H loss from adsorbed SiH<sub>2</sub>I<sub>2</sub> to give SiHI<sub>2</sub>* and H* on the Co/Si termination of CoSi(100) after preadsorption of 5.1 I atoms nm⁻², 1.17 nm² cell by harmonic transition-state theory on optB88-vdW//rev-vdW-DF2 (remark: the same calculation in rev-vdW-DF2 missed its lab check on clean surfaces' barriers; the layer rearranges into a higher form than its reference, and a lower one may exist; the search may have missed a lower arrangement of the layer) => log10 of the backward rate constant in s⁻¹ (300 °C, per site at unit coverages) 11.3
Langmuir–Hinshelwood step Al(CH3CH(CH2)CH3)3* + RuCl4* → Al(CH3CH(CH2)CH3)3Cl* + RuCl3* on the Al-terminated RuAl(100) slab by harmonic transition-state theory on optB88-vdW//rev-vdW-DF2 (remark: the same calculation in rev-vdW-DF2 missed its lab check on barriers; a bond is so stretched that an adsorbate may be little more than its pieces; further bonds break past the saddle) => log10 of the backward rate constant in s⁻¹ (300 °C, per site at unit coverages) 5.4
bond scission of adsorbed Zn(C<sub>2</sub>H<sub>5</sub>)<sub>2</sub>Br that gives Zn(C<sub>2</sub>H<sub>5</sub>)<sub>2</sub>* and Br* on tungsten (110) by harmonic transition-state theory on rev-vdW-DF2 (remark: this method missed its lab check on barriers; only an estimate, as no saddle converged; a reactant or product has no intact minimum) => log10 of the backward rate constant in s⁻¹ (300 °C, per site at unit coverages) -8.1
the reaction O2* → 2 O* on Ru(0001) precovered with 2.9 PF3 per nm², 1.02 nm² cell by harmonic transition-state theory on RPBE//rev-vdW-DF2 (remark: the saddle is mainly another motion than the bond's breaking) => log10 of the backward rate constant in s⁻¹ (300 °C, per site at unit coverages) -18.4
reaction Ni(EtCp)* → Ni(cyclo[C(CHCH3)CHCHCHCH])* + H* on Ni(111) by harmonic transition-state theory on rev-vdW-DF2 (remark: this method missed its lab check on barriers; an adsorbate's ring lies on the surface, and has nearly left its metal) => log10 of the backward rate constant in s⁻¹ (300 °C, per site at unit coverages) 5.5
reaction Mo(PhEt)2* + O* → Mo(cyclo[C(CHCH3)CHCHCHCHCH])(PhEt)* + OH* on Mo(110), PhEt: ethylbenzene by harmonic transition-state theory on r2SCAN+rVV10//rev-vdW-DF2 (remark: the same calculation in rev-vdW-DF2 missed its lab check on barriers; an adsorbate's ring lies on the surface, and has nearly left its metal) => log10 of the backward rate constant in s⁻¹ (300 °C, per site at unit coverages) -22.2
the reaction Ti(HN(CH3)2)CpN* → TiCpN* + HN(CH3)2* on N/Ti-terminated TiN(100) by harmonic transition-state theory on optB88-vdW//rev-vdW-DF2 (remark: the same calculation in rev-vdW-DF2 missed its lab check on barriers; a lower minimum than the products' lies just after the saddle) => log10 of the backward rate constant in s⁻¹ (300 °C, per site at unit coverages) 3.9
SiHCl<sub>3</sub>* → SiHCl<sub>2</sub>* + Cl* over Si-terminated tetragonal WSi<sub>2</sub>(112) in the presence of 4.8 CH<sub>3</sub> per nm², 1.24 nm² cell by harmonic transition-state theory on optB88-vdW//rev-vdW-DF2 (remark: the same calculation in rev-vdW-DF2 missed its lab check on clean surfaces' barriers; the surface itself rearranges; the layer rearranges into a higher form than its reference, and a lower one may exist; the barrier may be too high, as the path starts above the reactants' lowest state) => log10 of the backward rate constant in s⁻¹ (300 °C, per site at unit coverages) 0.8
reaction ZrCp2* → Zr(cyclo[CCHCHCHCH])(Cp)* + H* on Al-terminated D023-ZrAl3(110) by harmonic transition-state theory on rev-vdW-DF2 (remark: this method missed its lab check on barriers; an adsorbate's ring lies on the surface, and has nearly left its metal) => log10 of the backward rate constant in s⁻¹ (300 °C, per site at unit coverages) 1.7
Si<sub>3</sub>H<sub>8</sub>* dissociation to SiH<sub>3</sub>SiH<sub>2</sub>* and SiH<sub>3</sub>* on the Si-terminated CoSi<sub>2</sub>(111) surface at a precoverage of 9.0 Cl nm⁻², 1.12 nm² cell by harmonic transition-state theory on r2SCAN+rVV10//rev-vdW-DF2 (remark: the same calculation in rev-vdW-DF2 missed its lab check on clean surfaces' barriers; the layer rearranges into a higher form than its reference, and a lower one may exist; an adsorbed state may be short-lived; the surface itself rearranges; may include a further rebuilding of the surface; only an estimate, as no saddle converged) => log10 of the backward rate constant in s⁻¹ (300 °C, per site at unit coverages) -1.8
the reaction Ni(cyclo[CCHCHCHCH])(NO)* → Ni(NO)* + cyclo[CCHCHCHCH]* on Al-terminated Ni2Al3(10-11) by harmonic transition-state theory on rev-vdW-DF2 (remark: this method missed its lab check on barriers; a ligand is bound by another atom than usual; the surface itself rearranges; a lower path, on which other bonds change too, may exist; a lower minimum than the products' lies just after the saddle; DFT didn't follow the whole path) => log10 of the backward rate constant in s⁻¹ (300 °C, per site at unit coverages) -4.2
Langmuir–Hinshelwood step cyclo[CH(O)CHCH<sub>2</sub>CH<sub>2</sub>CHCH](a) + O(a) → cyclo[CH(O)CHCHCH<sub>2</sub>CHCH](a) + OH(a) over Rh(100) by harmonic transition-state theory on RPBE//rev-vdW-DF2 (remark: a lower minimum than the products' lies just after the saddle) => log10 of the backward rate constant in s⁻¹ (300 °C, per site at unit coverages) -1.5
the reaction Ir(EtCp)(chd)* → Ir(cyclo[C(CH2CH2)CHCHCHCH])(chd)* + H* on Ir(100), chd: 1,3-cyclohexadiene by harmonic transition-state theory on optB88-vdW//rev-vdW-DF2 (remark: the same calculation in rev-vdW-DF2 missed its lab check on barriers; an adsorbate's ring lies on the surface, and has nearly left its metal) => log10 of the backward rate constant in s⁻¹ (300 °C, per site at unit coverages) -26.1
decomposition of adsorbed SiBrI<sub>3</sub> to adsorbed SiI<sub>3</sub> and adsorbed Br on silicon-terminated HfSi(210) (indexed with b < c < a) by harmonic transition-state theory on rev-vdW-DF2 (remark: this method missed its lab check on barriers; an adsorbate has partly split; it probably has a faster way to split; a reactant or product has no intact minimum) => log10 of the backward rate constant in s⁻¹ (300 °C, per site at unit coverages) 7.6
reaction C2H4* → 2 CH2* on Si-terminated PtSi(011) (axes b < a < c) precovered with 15.8 Si per nm², 1.58 nm² cell by harmonic transition-state theory on optB88-vdW//rev-vdW-DF2 (remark: the same calculation in rev-vdW-DF2 missed its lab check on clean surfaces' barriers; the barrier may be too high, as the path starts above the reactants' lowest state; the surface itself rearranges; the search may have missed a lower arrangement of the layer) => log10 of the backward rate constant in s⁻¹ (300 °C, per site at unit coverages) -5.7, log10 of the reaction probability per collision from the gas (300 °C) -8.3
the reaction SiF2I2* → SiF2I* + I* on Si-terminated hexagonal MoSi2(10-11) by harmonic transition-state theory on rev-vdW-DF2 (remark: this method missed its lab check on barriers; the surface itself rearranges) => log10 of the backward rate constant in s⁻¹ (300 °C, per site at unit coverages) -3.5
Si<sub>3</sub>H<sub>8</sub>* → SiH<sub>3</sub>SiH<sub>2</sub>* + SiH<sub>3</sub>* on Si-terminated TaSi<sub>2</sub>(10-12) with 3.9 N(CH<sub>3</sub>)<sub>2</sub> nm⁻² preadsorbed, 1.53 nm² cell by harmonic transition-state theory on RPBE//rev-vdW-DF2 (remark: the surface itself rearranges; an adsorbed state may be short-lived; the layer rearranges into a higher form than its reference, and a lower one may exist; only an estimate, as no saddle converged) => log10 of the backward rate constant in s⁻¹ (300 °C, per site at unit coverages) -6.1
reaction Al(C2H5)(Cp)* → Al(Cp)* + C2H5* on Al/Ir-terminated IrAl(110) by harmonic transition-state theory on r2SCAN+rVV10//rev-vdW-DF2 (remark: the same calculation in rev-vdW-DF2 missed its lab check on barriers; the barrier may be far too high, as the top wasn't joined to the reactant; no saddle, as the path falls straight to the products) => log10 of the backward rate constant in s⁻¹ (300 °C, per site at unit coverages) 3.7
step Al(C<sub>2</sub>H<sub>5</sub>)<sub>3</sub>I* + Cu* -> Al(C<sub>2</sub>H<sub>5</sub>)<sub>2</sub>I* + Cu(C<sub>2</sub>H<sub>5</sub>)* over Al/Cu-terminated θ CuAl<sub>2</sub>(101) by harmonic transition-state theory on RPBE//rev-vdW-DF2 (remark: a bond is so stretched that an adsorbate may be little more than its pieces; a lower path, on which other bonds change too, may exist; only an estimate, as no saddle converged) => log10 of the backward rate constant in s⁻¹ (300 °C, per site at unit coverages) 2.9
splitting of adsorbed HCO into adsorbed CH and one oxygen adatom on Si-terminated Mo<sub>3</sub>Si(110) with silicon predeposited at an areal density of 17.7 atoms/nm², 1.35 nm² cell by harmonic transition-state theory on RPBE//rev-vdW-DF2 (remark: the surface itself rearranges; an adsorbed state may be short-lived; the search may have missed a lower arrangement of the layer) => log10 of the backward rate constant in s⁻¹ (300 °C, per site at unit coverages) -7.9
reaction Al(C2H5)2(Cp)* → Al(C2H5)2* + (Cp)* on Al/Cu-terminated η2-CuAl(001) (axes b < c < a) by harmonic transition-state theory on optB88-vdW//rev-vdW-DF2 (remark: the same calculation in rev-vdW-DF2 missed its lab check on barriers) => log10 of the backward rate constant in s⁻¹ (300 °C, per site at unit coverages) 6.3, log10 of the reaction probability per collision from the gas (300 °C) 0.0
the reaction SiH3CH3* → CH3* + SiH3* on Ru/Si-terminated CsCl-type RuSi(110) precovered with 2.1 tmm per nm², 0.97 nm² cell, tmm: trimethylenemethane by harmonic transition-state theory on r2SCAN+rVV10//rev-vdW-DF2 (remark: the same calculation in rev-vdW-DF2 missed its lab check on clean surfaces' barriers; the surface itself rearranges) => log10 of the backward rate constant in s⁻¹ (300 °C, per site at unit coverages) -2.9, log10 of the reaction probability per collision from the gas (300 °C, if the layer doesn't block it) -8.1
SiH<sub>3</sub>CH<sub>3</sub>* → SiH<sub>2</sub>CH<sub>3</sub>* + H* over Si-terminated NbSi<sub>2</sub>(10-12) in the presence of 3.9 N(CH<sub>3</sub>)<sub>2</sub> per nm², 1.53 nm² cell by harmonic transition-state theory on r2SCAN+rVV10//rev-vdW-DF2 (remark: the same calculation in rev-vdW-DF2 missed its lab check on clean surfaces' barriers; the surface itself rearranges; the layer rearranges into a higher form than its reference, and a lower one may exist) => log10 of the backward rate constant in s⁻¹ (300 °C, per site at unit coverages) 4.1
the reaction NiCl2* → NiCl* + Cl* on Ni-terminated δ-Ni2Si(100) (axes b < a < c) precovered with 7.6 CH3 per nm², 1.05 nm² cell by harmonic transition-state theory on rev-vdW-DF2 (remark: this method missed its lab check on clean surfaces' barriers; the surface itself rearranges; the layer rearranges into a higher form than its reference, and a lower one may exist; the saddle has no imaginary mode on a rigid slab; the search may have missed a lower arrangement of the layer) => log10 of the backward rate constant in s⁻¹ (300 °C, per site at unit coverages) 5.6
the reaction CH3C(C)O* → CH3CC* + O* on Si-terminated MnP-type RhSi(011) (axes b < a < c) precovered with 15.2 Si per nm², 1.58 nm² cell by harmonic transition-state theory on rev-vdW-DF2 (remark: this method missed its lab check on clean surfaces' barriers; the barrier may be too high, as the path starts above the reactants' lowest state; the surface itself rearranges) => log10 of the backward rate constant in s⁻¹ (300 °C, per site at unit coverages) -3.5
AlH(CH<sub>3</sub>)<sub>2</sub>* → AlH(CH<sub>3</sub>)* + CH<sub>3</sub>* on Al/Ni-terminated NiAl(110) with 22.4 Ni/nm² preadsorbed, 0.94 nm² cell by harmonic transition-state theory on r2SCAN+rVV10//rev-vdW-DF2 (remark: the same calculation in rev-vdW-DF2 missed its lab check on clean surfaces' barriers; may include the slab's own magnetism; an adsorbed state may be short-lived; the surface itself rearranges; the program warned about an electronic state; the layer rearranges into a lower form than its reference) => log10 of the backward rate constant in s⁻¹ (300 °C, per site at unit coverages) 6.8
reaction TiCl(a) → Ti(a) + Cl(a) on Ti<sub>5</sub>Si<sub>3</sub>(0001) with a mixed Si/Ti termination by harmonic transition-state theory on r2SCAN+rVV10//rev-vdW-DF2 (remark: the same calculation in rev-vdW-DF2 missed its lab check on barriers; run without spin, with rev-vdW-DF2's change with spin added; the program warned about an electronic state) => log10 of the backward rate constant in s⁻¹ (300 °C, per site at unit coverages) 5.3
elementary step MoO(OH)Cl<sub>2</sub>* + * → MoO<sub>2</sub>Cl<sub>2</sub>* + H* on Mo<sub>5</sub>Si<sub>3</sub>(110) with Si termination by harmonic transition-state theory on rev-vdW-DF2 (remark: this method missed its lab check on barriers) => log10 of the backward rate constant in s⁻¹ (300 °C, per site at unit coverages) 3.7
the reaction TaH2(NH2)Cp2* → TaH(NH2)Cp2* + H* on N-terminated ε-TaN(10-11) by harmonic transition-state theory on r2SCAN+rVV10//rev-vdW-DF2 (remark: the same calculation in rev-vdW-DF2 missed its lab check on barriers; an adsorbate's ring lies on the surface, and has nearly left its metal; an H atom lies under the surface at this top, so a lower path may exist) => log10 of the backward rate constant in s⁻¹ (300 °C, per site at unit coverages) -0.3
splitting of Al(CH<sub>3</sub>)F* into co-products AlF* and CH<sub>3</sub>* on the (111) face of platinum by harmonic transition-state theory on rev-vdW-DF2 (remark: this method missed its lab check on barriers) => log10 of the backward rate constant in s⁻¹ (300 °C, per site at unit coverages) 8.7
fragmentation of surface-bound Mo(NH3)(CO)5 into surface-bound Mo(CO)5 and NH3 on the (001) face of beta-Mo2N terminated by molybdenum and nitrogen by harmonic transition-state theory on optB88-vdW//rev-vdW-DF2 (remark: the same calculation in rev-vdW-DF2 missed its lab check on barriers; the program warned about an electronic state; only an estimate, as no saddle converged; further bonds break past the saddle) => log10 of the backward rate constant in s⁻¹ (300 °C, per site at unit coverages) -3.4
the reaction Co(tmeda)Cl* → CoCl* + tmeda* on Co(0001), tmeda: tetramethylethylenediamine by harmonic transition-state theory on rev-vdW-DF2 (remark: this method missed its lab check on barriers; no saddle, and the path may rise further) => log10 of the backward rate constant in s⁻¹ (300 °C, per site at unit coverages) 8.7